Computed values

Q: What does PBEsol on rescaled r2SCAN geometries give for the In_Cu–Pt_Cu defect pair in copper (Fm-3m, No. 225) (108-site supercell) (remark: the same calculation in r2SCAN missed its lab check on indium's pairs in Cu and Ag)?
A: The binding energy of the lowest-energy configuration found (positive = attractive) is 0.029 eV.